Simulation summary

* Fe1 Ni7(30-31) surface (#187): r²SCAN γ_surf 2.34 J m-2
* As3 Sc1 Sr1 Zr1 (#11): the RPA on formation and cohesion (on r²SCAN's orbitals) (remark: from hcp Zr and grey As) random-phase-approximation (RPA) formation energy -1.31 eV atom⁻¹
* Ir1 O6 Rb2 Th1 (#186): r²SCAN bulk modulus B 78 GPa
* Sn2 Sr1 (#164): r²SCAN+rVV10 shear modulus μ 22 GPa, modulus of elasticity 56 GPa
* Mg2FeO2(BO3) (Pbam): r²SCAN+U mean atomic volume 9.5 A^3/atom
* Bi2 Ge2 S5 (#2): r²SCAN+rVV10 formation energy from the elements -0.34 eV atom⁻¹
* O5 Ru1 Si1 (#12): r²SCAN+rVV10 crystal density 3.64 g/cc, ΔE vs. competing phases 68 meV atom⁻¹, cohesive energy 5.46 eV atom⁻¹
* Ga1 Rb2 S4 Tl1 (#121): HSE06 calculated E_gap 2.74 eV